First-principles data

Q: What does r2SCAN give for the (110) surface of Ti2NiAu (P4mm) (4.5 Å film)?
A: The average distance from each atom to its closest neighbor is 2.434 Å, the film thickness (nucleus to nucleus) is 2.378 Å and the shortest interatomic distance is 2.263 Å.

Q: What does r2SCAN give for Ir2Ni12CuAg (Cmmm)?
A: The formation energy from the elements is 0.09 eV per atom.

Q: What does r2SCAN+SOC give for Pb incorporated on the Ga sublattice in GaRu5Ti4 (#123) (substituted fraction x = 1/4) (remark: doubtful: it includes the strain energy of another functional's geometry)?
A: The energy of substitution is 2.26 eV.

Q: What does PBEsol give for a (110) slab of Au8Ge (#139) (d_slab = 6.2 Å) (remark: doubtful)?
A: The N(E) within ~0.2 eV of EF is 0.391 states/eV per atom.